DFT results

LDA (VWN) run on AlInN6Sc4 (010) surface in Cmmm, 20.2 Å film (remark: doubtful: it includes the strain energy of another functional's geometry) finished: surface formation energy = 1.31 J/m²
SevenNet-l3i5 (machine-learned potential) run on As5Ga6P (010) surface in Cm, 18.2 Å film finished: surface formation energy = 0.53 J/m²
GGA-PBEsol run on FeLiP (100) surface in P4/nmm, 9.2 Å film (remark: doubtful: it includes the strain energy of another functional's geometry) finished: surface formation energy = 1.83 J/m²
BKS (force field) run on α-quartz silica (0001) surface in P3121, 5.5 Å film finished: surface formation energy = 3.59 J/m²; vs experimental value: SiO2 (quartz, P3121): mean surface energy = 0.78 J/m² (powder)
WC run on CoFe5Ni4 (110) surface in P2/m, 8.5 Å film (remark: doubtful: it includes the strain energy of another functional's geometry) finished: surface formation energy = 3.16 J/m²
r²SCAN run on MgGeP2 (magnesium germanium phosphide) in Pna21, (010) surface, 16.3 Å film finished: surface formation energy = 0.70 J/m²
GGA-PBEsol run on ordered Ga0.8Al0.2Sb (11-20) surface in R3m, 6.5 Å film finished: surface formation energy = 0.59 J/m²
optB88-vdW run on O4TiW (010) surface in Cmmm, 3.4 Å film finished: surface formation energy = 1.25 J/m²
GGA-PBEsol run on ordered Hf0.5Zr0.5C (100) surface in P4/nmm, 4.9 Å film finished: surface formation energy = 3.80 J/m²
optB86b-vdW run on Pt2Mo-type Ni2V (110) surface in Immm, 10.2 Å film (remark: doubtful: it includes the strain energy of another functional's geometry) finished: surface formation energy = 2.60 J/m²
r²SCAN run on PbSb2O6 (lead metaantimonate) in P-31m, (11-20) surface, 5.4 Å film (remark: doubtful: it includes the strain energy of another functional's geometry) finished: surface formation energy = 0.98 J/m²
GGA-PBEsol run on InBi (indium bismuthide) in F-43m, (110) surface, 11.8 Å film finished: surface formation energy = 0.34 J/m²
MACE-MPA-0 (machine-learned potential) run on matlockite-type ClFSr (100) surface, 10.4 Å film finished: surface formation energy = 0.42 J/m²
GGA-PBEsol run on half-Heusler BiDyPt (110) surface, 4.7 Å film finished: surface formation energy = 0.97 J/m²
PET-OMat-S (machine-learned potential) run on tetragonal scheelite bismuth vanadate (001) surface, 8.7 Å film finished: surface formation energy = 0.37 J/m²
MACE-MPA-0 (machine-learned potential) run on rock-salt scandium phosphide (001) surface, 13.3 Å film finished: surface formation energy = 0.86 J/m²
r²SCAN run on H4Li4Rh (001) surface in I4/m, 6.1 Å film (remark: doubtful: it includes the strain energy of another functional's geometry) finished: surface formation energy = 0.68 J/m²
GGA-PBEsol run on hexagonal gadolinium oxide (0001) surface in P-3m1, 5.8 Å film finished: surface formation energy = 0.87 J/m²
MACE-MPA-0 (machine-learned potential) run on NaFeAs (sodium iron arsenide) in P4/nmm, (100) surface, 7.9 Å film finished: surface formation energy = 0.68 J/m²
PBE+D3 run on cubic lutetium dihydride (111) surface, 5.8 Å film (remark: doubtful: it includes the strain energy of another functional's geometry) finished: surface formation energy = 1.26 J/m²
MACE-MPA-0 (machine-learned potential) run on Co2AlSi2 in P-3m1, (11-20) surface, 7.8 Å film finished: surface formation energy = 1.57 J/m²
GGA-PBEsol run on TiP-type hafnium phosphide (11-20) surface, 9.1 Å film finished: surface formation energy = 1.99 J/m²
LDA run on ZnSnN2 in P-6m2, (11-20) surface, 3.6 Å film finished: surface formation energy = 1.31 J/m²
r²SCAN run on Al2NiPt (100) surface in P21, 14.2 Å film (remark: doubtful: it includes the strain energy of another functional's geometry) finished: surface formation energy = 1.70 J/m²